First-principles data

Task: estimate the PBEsol result for randomly distributed F_Rh substitutional defects in cubic rhodium (Rh) (Fm-3m) (12.0 for every 100 atomic sites of the perfect crystal) (remark: the lattice partly rebuilt itself on relaxing).
Answer: minimum F–F nearest-neighbor distance 2.24 angstrom, shortest F–Rh distance 1.94 angstrom and minimum Rh–Rh nearest-neighbor distance 2.36 angstrom